An interstitial O atom in Ge was studied in DD-RSH-CAM, where its distance between O and its nearest neighbor Ge in the 0 charge state equals 1.74 Å.
Within r2SCAN+rVV10, an O substitutional on Se in orthorhombic GeSe is found to have a distance between O and its nearest neighbor Ge in the 0 charge state of 1.98 Å, an off-center displacement of O (charge state 0) of 0.62 Å, a distance between O and its nearest neighbor Ge in the -2 charge state of 1.82 Å and an off-center displacement of O (charge state -2) of 0.91 Å.